r2SCAN meta-GGA run on CdHfO6Te [#163] finished: me* = 0.40 m0
r²SCAN+rVV10 run on RaSr2Se3 [P-3m1] finished: me* = 0.42 m0
r²SCAN+rVV10 run on Br6LiRbRe [#163] finished: me* = 8.70 m0
r2SCAN meta-GGA run on CoMg2N2 [#12] finished: me* = 2.90 m0
r2SCAN meta-GGA run on Rb2Pb(SeO4)2 [R-3m] finished: me* = 0.63 m0
r²SCAN+rVV10 run on Br6Cs2KRb3 [#12] finished: me* = 0.39 m0
r²SCAN+rVV10 run on FI2La2N [#72] finished: me* = 0.77 m0
r2SCAN meta-GGA run on CsF6Hg [#12] finished: me* = 13.00 m0
r²SCAN+U run on CoNiO9P2Zn [#62] finished: me* = 2.10 m0
r²SCAN+rVV10 run on C12H12O6P2 [#14] finished: me* = 4.90 m0
r2SCAN meta-GGA run on ZrSnO4 [I41/a] finished: me* = 0.53 m0
r²SCAN+rVV10 run on C12H12O4 [P21] finished: me* = 4.50 m0
r²SCAN+rVV10 run on Rb2Hg2SnTe4 [C2/m] finished: me* = 0.38 m0
r2SCAN meta-GGA run on CaF9Pb2Rb3 [#164] finished: me* = 1.40 m0
r2SCAN meta-GGA run on La5Li5N12Si4 [#117] finished: me* = 1.50 m0
r2SCAN meta-GGA run on F12GaNa6 [#148] finished: me* = 3.80 m0